Pt1 S1 Se1 [#156], ordered P3m1 structure with 20% unlike-atom pairs | r2SCAN (remark: doubtful: it includes the strain energy of another functional's geometry) | total energy with respect to the P3m1 configuration with 60% unlike-atom pairs: 0.757 meV per atom